First-principles data

adatom of molybdenum on the C11b MoSi2(101) surface with silicon as the topmost layer, ideal cut, lowest-energy termination | DFT-r2SCAN (remark: this method missed its lab check on pure metals' adatoms; a lower path may exist; this ideal face wouldn't be stable in equilibrium; may not be converged with the cell's size) | diffusion activation energy Q = E_f + E_m across [010], stoichiometric crystal at 300 °C 3.77 eV